Simulation summary

We ran LDA on Cu1 Hf1 Ni2 (space group #139) (remark: doubtful: it includes the strain energy of another functional's geometry) and found that its formation energy is -0.39 eV/atom.
We ran HSE06 on a neutral B vacancy in BaYB12 (space group Fm-3m) (56-atom cell) and found that its density of states within about 0.4 eV of the Fermi level is 0.079 states/eV per atom.
When In substituting for Mn in MnAl6 (space group Cmcm) (1 in 4) is calculated with BEEF-vdW, the density of states within about 0.4 eV of the Fermi level is 0.414 states/eV per atom.
We ran r2SCAN on a neutral barium antisite on the palladium site (Ba_Pd) in Ba1 P1 Pd1 (space group #187) (24-atom cell) (remark: doubtful) and found that its density of states within about 0.4 eV of the Fermi level is 0.336 states/eV per atom.
We ran PBEsol on arsenic at the germanium position (As_Ge) in Ge1 Hf2 Si7 Ti2 (space group #5) (1 in 4) and found that its substitution energy is -0.36 eV.
We ran HSE06 on the (112̄0) facet of As1 In1 Se1 Zn1 (space group #160) (8.3 Å film) and found that its calculated band gap is 2.02 eV.
When a 2D form of molybdenum ditelluride (space group #186) (2 layers) is calculated with HISS, the calculated band gap is 1.52 eV. As measured, MoTe2 (phase not stated) has an optical gap of 1.1 eV (monolayer, direct gap).
When tin at the silicon position (Sn_Si) (next to 4 Ge, 1 Mo, 1 Si and 4 W) in Ge1 Mo1 Si3 W1 (space group #99) (1 in 12) is calculated with r2SCAN, the lattice constant a is 3.264 Å, the lattice constant c is 8.008 Å, the mean distance from the doped site to its 10 nearest neighbours is 2.746 Å and the change in volume per atom is 2.938 %.